Simulation summary

We ran DFT-PBEsol on HfCo2Ga (No. 131) and found that its E_f is -0.39 eV/atom.

When Hf3Ru4Ge4 (Immm) is calculated with DFT-r2SCAN, the E_f is -0.59 eV/atom.

When Sr4N2FI (No. 166) is calculated with DFT-r2SCAN, the E_f is -1.73 eV/atom.

We ran MACE-MPA-0 (machine-learned potential) on ordered Mg0.25Hg0.25Zn0.5S (No. 121) and found that its E_f is -0.78 eV/atom.

We ran OFR2 on TaVIr6 (P-6m2) (remark: doubtful: it includes the strain energy of another functional's geometry) and found that its E_f is -0.59 eV/atom.

We ran MACE-MPA-0+D3(BJ) (machine-learned potential) on C2H8Cl2N4S2Zn (No. 2) and found that its E_f is -0.55 eV/atom.

We ran DFT-r2SCAN on SrNiCu4 (No. 187) and found that its E_f is -0.05 eV/atom.

When AlGeS3 (No. 162) is calculated with HSE06+D3(BJ), the E_f is -0.84 eV/atom.

When Ti5Cd2 (No. 12) is calculated with DFT (LDA) (remark: doubtful: it includes the strain energy of another functional's geometry), the E_f is -0.01 eV/atom.

When Sc4InAl2N7 (No. 166) is calculated with MS-PBEl (remark: doubtful: it includes the strain energy of another functional's geometry), the E_f is -1.28 eV/atom.

We ran RPA@PBEsol on CoCuAl (I4mm) (remark: doubtful: it includes the strain energy of another functional's geometry) and found that its E_f is -0.14 eV/atom.

When C6H14Cl4CoN2 (P21/c) is calculated with r2SCAN+D3(BJ), the E_f is -0.39 eV/atom.

We ran rVV10 on Hf2ZrSiC4 (No. 156) (ordering with P3m1 symmetry, 10% of pairs unlike) (remark: doubtful: it includes the strain energy of another functional's geometry) and found that its E_f is -0.23 eV/atom.

We ran DFT-PBEsol on SrCaSi4O10 (P1) and found that its E_f is -2.97 eV/atom.

When V5AuC2 (No. 71) is calculated with PET-MAD-S 1.6 (machine-learned potential), the E_f is -0.43 eV/atom.

We ran SG4 on Cd4HgZnSe6 (No. 156) and found that its E_f is -0.47 eV/atom.

When SrBi2O4 (No. 12) is calculated with rev-vdW-DF2, the E_f is -1.89 eV/atom.

When C10H6F2AuI4N2 (No. 2) is calculated with r2SCAN+D3(BJ), the E_f is -0.09 eV/atom.

We ran HSE06+D3(BJ) on SnH2F2 (No. 15) (remark: doubtful: it includes the strain energy of another functional's geometry) and found that its E_f is -1.19 eV/atom.

We ran DFT-r2SCAN on epsilon-tantalum(III) nitride (No. 189) and found that its E_f is -1.37 eV/atom. In experiments on TaN (hexagonal), the formation enthalpy is -251 kJ/mol, or -1.3 eV/atom (298 K).

When RuIn3 (P42/mnm) is calculated with PET-OMAD-S (machine-learned potential), the E_f is -0.15 eV/atom.

We ran DFT (LDA) on Mn2HgS2Te (No. 119) (remark: not the ground state; doubtful: it includes the strain energy of another functional's geometry) and found that its E_f is 0.00 eV/atom.

We ran DFT-r2SCAN on PbCd4Te5 (No. 139) and found that its E_f is -0.40 eV/atom.

When VWS3Se (No. 156) is calculated with HSE06+D3(BJ), the E_f is -0.98 eV/atom.

When LiSnCl3 (lithium trichlorostannate) (No. 1) is calculated with DFT-PBEsol, the E_f is -1.35 eV/atom.

We ran DFT-PBEsol on TaW4Cr4 (No. 139) and found that its E_f is 0.04 eV/atom.

We ran DFT-r2SCAN on Hf2NbFe4Ge4 (No. 71) (remark: doubtful) and found that its E_f is -0.30 eV/atom.

We ran DFT-r2SCAN on Li3SbO4 (lithium orthoantimonate) (No. 139) and found that its E_f is -2.04 eV/atom.

When Mg2Cu (No. 225) is calculated with DFT-PBEsol, the E_f is 0.10 eV/atom. Measurements on Mg2Cu (orthorhombic, Fddd) find a formation enthalpy of -29.5 kJ/mol (298 K).

When PdAuSn6 (No. 148) is calculated with DFT-PBEsol, the E_f is -0.18 eV/atom.

We ran DFT-HSE06 on Hf6NiGa2 (P-62m) (remark: doubtful: it includes the strain energy of another functional's geometry) and found that its E_f is -0.42 eV/atom.

When TaNiGe (No. 62) is calculated with DFT-PBEsol, the E_f is -0.50 eV/atom.